First-principles data

Crystal & Space group & System & Functional & Thermopower S with 1e+18 carriers/cm³ at 300 K [μV K⁻¹] & Thermopower S with 1e+19 carriers/cm³ at 300 K [μV K⁻¹] & Thermopower S with 1e+20 carriers/cm³ at 300 K [μV K⁻¹] & Thermopower S with 1e+21 carriers/cm³ at 300 K [μV K⁻¹] \\
\hline
Ba2CaSeO6 & Fm-3m & electrons & HSE06 + spin-orbit coupling & -406 & -215 & -71 & -39 \\
strontium thioaluminate & Cccm & electron carriers & r2SCAN + spin-orbit coupling & -486 & -290 & -123 & -36 \\
Hf(SeO3)2 & P21/c & electrons & r2SCAN + spin-orbit coupling & -549 & -353 & -176 & -66 \\
BiBaO2I & Cmcm & electron carriers & HSE06 + spin-orbit coupling & -592 & -394 & -201 & -53 \\